Calculated properties

Task: estimate the DD-PBE0 on HSE06 geometries result for interstitial C in β-Ga2O3 (C2/m) (charge +1, spin 1/2, about C1 symmetry) (remark: this charge is never the stable one).
Answer: total spin population on the C atoms 0.66 electrons, total spin population on the Ga atoms 0.09 electrons and total spin population on the O atoms 0.25 electrons

Task: estimate the RPBE//rev-vdW-DF2 result for CH3CH(CH3)OH adsorbed on Ru(0001) with a precoverage of 2.9 CH2CHCH2 nm⁻² (A = 1.02 nm²) (remark: the same calculation in rev-vdW-DF2 missed its lab check on clean surfaces; it binds differently on the clean surface).
Answer: change in adsorbate binding energy from the clean surface (positive = weakened, negative = strengthened) 0.53 eV

Q: What does LAK on r2SCAN geometries give for a Ga atom (bonded to 4 O at 1.80 to 1.91 Å) (the highest in coupling of 3 such) in amorphous In-Ga oxide (In:Ga = 1:2) (defect-free, quenched sample 7) (remark: such values missed their lab check; a learned potential made the glass)?
A: The nuclear quadrupole coupling constant C_Q of ⁷¹Ga is 16.4 MHz.

Q: What does DD-PBE0 give for H interstitial in an amorphous In-Sn mixed oxide (In:Sn = 9:1 by moles of metal) (averaged across sites) (remark: a learned potential made the glass; not checked against measurements; leaves out levels buried in the valence band, so may be too shallow; some of its traps are shallow in r2SCAN, and may ionise in a larger cell)?
A: The EKS − E_CBM of the filled defect level, charge -1, hydroxyl plus two trapped electrons is -0.97 eV.

Task: estimate the r2SCAN+rVV10 result for the band of the torsion of OH bonded to Si (one mode per cell) at the reacting site after the step O-H* + HfCl4 → O-HfCl3* + HCl on amorphous SiO2 with 4.1 OH/nm² (simulation cell of 1.5 nm²) (remark: such values missed their lab check in r2SCAN+rVV10; one small patch, and a learned potential made the glass; the product may have lower forms; less sure, as it couples to atoms that were held).
Answer: ω_harm 454 cm⁻¹ and harmonic freq. (deuterated, H → D) 340 cm⁻¹

Q: What does LAK with a full core hole on r2SCAN geometries give for an O atom (neighbours Ga at 1.95 Å (which has 5 O), Zn at 1.96 Å (4 O), Zn at 2.00 Å (4 O), In at 2.10 Å (4 O)) in amorphous In-Ga-Zn oxide (In:Ga:Zn = 2:1:2) (defect-free, quenched sample 7, 1 eV broadening, energy scale calibrated to ZnO's measured peak) (remark: not checked against measurements; a learned potential made the glass)?
A: The oxygen K-edge photoabsorption cross section at peak 1 of 2 is 1.03 Mb and the O K-edge XAS peak cross-section (peak 2 of 2) is 1.24 Mb.

Q: What does PBEsol ΔSCF on r2SCAN+rVV10 geometries give for a Ta atom (in C6H19N3OTa; bonded to O and 3 N, and to 2 O of the surface) of the adsorbed product of the step O-Ta(NMe2)4* + H2O → O-Ta(NMe2)3(OH)* + HNMe2 (earlier: Ta(NMe2)5 binds at O-H and loses NMe2 as HNMe2) on amorphous InGaZnO4 with 6.9 OH groups/nm² (0.86 nm⁻² coverage) (remark: its lab check passed, but had no case like this; one small patch, and a learned potential made the glass; the surface is metastable, as it has a lower form; its calibration, in a metal, may not carry over; the product may have lower forms; less sure for a transition metal in a compound)?
A: The Ta 4f7/2 BE (vs. E_vac of the adsorbate-free surface, one-point calibration to experiment) is 29.57 eV.

Task: estimate the ωB97M-V on a saddle from the learned potential OrbMol-v2 result for the gas-phase oxidative addition W(CO)5 + GeH4 → WH(GeH3)(CO)5 (remark: not checked against measurements; DFT didn't confirm this saddle).
Answer: ΔEel(separated reactants → TS) for step 2 of 2 on the singlet potential energy surface 169.0 kJ mol⁻¹

Task: estimate the rev-vdW-DF2 result for a bilayer of HfSSe (S-Hf-Se from the bottom) on SnS2 sliding from AbC AbC to AbC BcA stacking (sites lettered from the bottom, anions in capitals, strained to a common lattice) (remark: not checked against measurements; sensitive to the choice of valence shells).
Answer: interlayer binding energy per unit area in AbC AbC stacking 17.96 meV/Å^2, sliding barrier starting from the AbC AbC stacking configuration 24.39 meV per unit cell, sliding barrier normalized by interface area, out of AbC AbC stacking 2.085 meV/Å^2, interlayer sliding barrier out of the AbC BcA stacking 6.70 meV per unit cell and τ_max for interlayer sliding out of AbC AbC stacking 417 MPa

Task: estimate the RPBE ΔSCF on r2SCAN+rVV10 geometries result for a Br atom (bonded to Ti, and to 3 Mo of the surface; one of 2 alike) of intact adsorbed TiBr4 on bare Mo(110) (coverage 0.89 per nm²) (remark: its lab check passed, but had no case like this; partly dissociated, with a bond stretched by over 18%; at best metastable, as a reacted form is lower).
Answer: Br 3d5/2 core-level binding energy (CLBE, Fermi-level reference, aligned to one measured peak) 69.95 eV

Q: What does RPBE give for a single Ru adatom on Ni(111) under 1.5% of biaxial tension?
A: The adatom–Ni bond length (shortest) at the lowest-barrier diffusion transition state is 2.30 angstrom, the elevation above the unadsorbed surface's outermost atom at the activated state of the easiest hop is 1.77 angstrom, the atoms-in-molecules (AIM) charge at the saddle point of the minimum-barrier hop is 0.03 e and the absolute value of the Hirshfeld-projected spin moment on the adatom, easiest-hop TS is 2.40 μ_B.

Q: What does DFT-LDA give for a perovskite (SrZrO3)_8 cell with Nd occupying 2 of the Sr positions and 1 more left vacant (lowest-energy configuration found, zero stress, space group Pm, pseudocubic axes a ≤ b ≤ c, single-domain response at 0 K and constant strain) (remark: not checked against measurements)?
A: The secant permittivity along a between ±1 MV/cm is 30.0, the P_ind at 1 MV/cm along the less polarizable of +a and −a is 2.54 μC/cm², the volumetric energy density on charging to 1 MV cm⁻¹ in the dielectrically stiffer sense along a is 1.27 J/cm³, the a-axis polarisation induced by a field of 1 MV/cm in the more polarisable sense is 2.59 μC/cm² and the capacitive energy density at an a-axis electric field of 1 MV/cm with the softer polarity is 1.31 J/cm³.

Q: What does LAK ΔSCF on r2SCAN geometries give for a Ga atom (with a share of the trapped electrons; neighbours O at 1.87, 1.87 and 1.89 Å; nearest metal Ga at 2.50 Å; 1.58 Å from the defect) at an O vacancy with one H 2.3 Å away (charge -1; as H on metal; the missing O was bonded to 2 Ga and 1 Zn; the metals nearest to the vacant site are Ga at 1.6 Å, Ga at 1.8 Å, Zn at 2.5 Å, Zn at 2.9 Å and Zn at 3.3 Å) in Ga-Zn-O in the amorphous phase (Ga:Zn at. ratio 1:5) (remark: not checked against measurements; a learned potential made the glass; metals trap two of the electrons, and in HSE06 such forms are almost never as stable as charge +1; without the cell's charged background, about 0.2 eV higher per unit of positive charge)?
A: The Ga 2p BE shift vs. mean Ga BE of the defect-free film is -0.57 eV.

Task: estimate the r2SCAN+rVV10 result for one N2 molecule in amorphous Y2Si2O7 network (at one cell's bottleneck, in a ring of 2 Y, 3 Si and 5 O atoms, centred 1.71 Å from the nearest atom of the undisturbed glass, closest contact N to O 2.18 Å, at the transition state) (remark: a learned potential made the glass).
Answer: overall charge on the molecule by Bader partitioning -0.13 e, intramolecular bond length 1.111 angstrom, maximum host-atom displacement 0.69 angstrom and E_strain (glass) 1.55 eV

Q: What does HSE06-D3(BJ) on r2SCAN+rVV10 geometries give for a bilayer of ZrSSe (S-Zr-Se from the bottom) on ZrS2 in AbC AcB stacking (stacking order: bottom → top, anions: uppercase, in-plane lattices: strained to match) (remark: not checked against measurements)?
A: The ΔV (top vacuum − bottom vacuum) is -31.7 mV.

Q: What does PBEsol on r2SCAN geometries give for interstitial Mn in W2C (P-31m) (remark: not checked against measurements)?
A: The E_sol(Mn) vs. bulk Mn is 3.80 eV.

Q: What does r2SCAN+rVV10 give for the reaction O-H* + Ni(iPr-amd)2 → O-Ni(iPr-amd)* + HiPr-amd (first ligand exchange; iPr-amd = N,N'-diisopropylacetamidinato) on hydroxylated m-HfO2(-111) (2.3 terminal OH nm⁻², 2.3 bridging OH nm⁻²) (surface supercell of 1.31 nm²) (remark: not checked against measurements)?
A: The reaction energy ΔE, separated reactants → separated products is -1.25 eV, the reaction energy at the most stable site found, from separated reactants to separated products is -1.40 eV, the E_rxn with the gaseous product still adsorbed, relative to the separated reactants is -1.91 eV and the E_des (product) is 0.65 eV.

Q: What does GGA-PBEsol give for Pca2₁ ZrO2 with 6.25% Nd on cation sites, compensated by vacancies on 1.56% of O sites ((111) thin film under -2% biaxial strain, one quasirandom Zr30Nd2O63 supercell) (remark: not checked against measurements; functionals disagree widely)?
A: The one third of the trace of the static dielectric tensor at fixed strain is 28.0, the out-of-plane static dielectric constant at fixed strain is 30.5, the εaa(0) at fixed strain, a being the long axis is 22.8, the static relative permittivity εr along the b axis at constant strain is 28.2 and the polar-axis (c) static dielectric constant, strain-clamped is 33.0.

Task: estimate the LAK on r2SCAN geometries result for an O atom (bonded to 3 In; 3.84 Å from the defect) at an O vacancy (charge 0; the missing O was bonded to 2 In and 1 Ga; nearest metals Ga at 1.6 Å, In at 1.9 Å, In at 2.6 Å, Ga at 3.1 Å and In at 3.6 Å) in In-Ga-O in the amorphous phase (In:Ga at. ratio 2:1) (remark: such values missed their lab check; a learned potential made the glass).
Answer: C_Q (e²qQ/h) of ¹⁷O 6.31 MHz

Task: estimate the r2SCAN+rVV10 result for the reaction Zr* + 4 F* + 4 Hacac(g) → Zr vacancy + Zr(acac)4(g) + 4 HF(g) at a top Zr atom (originally bonded to 6 F) on ZrF4 in amorphous form (cell area 1.39 nm²) (remark: this method missed its lab check on which materials etch; one site of one small amorphous model).
Answer: overall reaction energy per removed atom 3.04 eV

Q: What does ωB97M-V/C-PCM//B3LYP-D4 give for the aqueous oxidation of the Ge-H bond of GeH2(SiH3)-H (a SiGe cluster model) by peracetic acid with HF (microsolvated by 3 additional waters, 1 M etchant with its components preassociated, oxidation in a single step) (remark: this method missed its lab check)?
A: The G(reactant complex) − G(separated reactants) at 25 °C is 33.9 kJ mol⁻¹ and the Gibbs free energy of the product complex relative to the separated reactants at 25 °C is -337.6 kJ mol⁻¹.

Task: estimate the r²SCAN result for antipolar Pbca-ZrO2 with 3.12% of the host cations replaced by zinc and 1.56% of the oxygen sites left vacant to compensate (epitaxial constraint: polar phase (111), biaxial strain +2%, orientation of lowest energy for this phase, 1 SQS, Zr31ZnO63) (remark: not checked against measurements).
Answer: total energy difference with respect to the Pca2_1 ferroelectric film 10.4 meV per formula unit

Q: What does r2SCAN+rVV10 give for the removal of one surface atom as SrBr2(g) on initially bare tetragonal SrTiO3(001), SrO-ended, after replacing 2.5 O per nm² by 2 Br each (1.21 nm² cell) (remark: not checked against measurements; a rebuilt layer, which a real surface needn't reach; an upper bound)?
A: The energy cost of removal at the easiest site found, with any ligands abstracted from the surface is 3.66 eV.

Q: What does PBE0-D3(BJ)/SMD//B3LYP-D4 give for the aqueous cleavage of the In-O bond of In(OH)2(H2O)-OGa(OH)2(H2O) (a cluster model of an oxide of In, Ga, Zn or Sn, such as IGZO or ITO) by H2O2 (keeping its O-O bond) (3 additional explicit water molecules, 1 M etchant, pathway in which the metal first binds the incoming group) (remark: this method missed its lab check; the change with temperature is unreliable; the metal has fewer neighbors than in many solids, so may react far more easily than its film; the metal may hold too few waters; ωB97M-V's barriers on metals are below measured ones; forms with a further bridge, which can be much lower, were left out)?
A: The log10 of the Eyring rate constant per bond (s⁻¹) at 80 °C and 1 M etchant is 6.4.